Calculated properties

Task: estimate the r2SCAN result for V3Pt5 (P4/mmm, tetragonal).
Answer: log moment slope with log volume 5.52 and hydrostatic bulk modulus 240 GPa